DFT results

r2SCAN run on HfO2, recoiling Hf atom, monoclinic baddeleyite structure, axes a < b < c, β = 99°, bonded to 7 O, 192-atom cell at 0 K, kicked about 3° off the line of one of its bonds, away from that neighbour, 16° from pointing at a bonded neighbour, 68° from the c axis, on a line that passes 0.6 Å from the O atom 2.1 Å ahead, one trajectory after a recoil of 61.6 eV (remark: not checked against measurements) finished: stored energy of the relaxed damage = 9.35 eV